Calculated properties

Q: What does HSE06 give for K2CdSiS4 (Pmmn)?
A: The calculated band gap is 3.56 eV.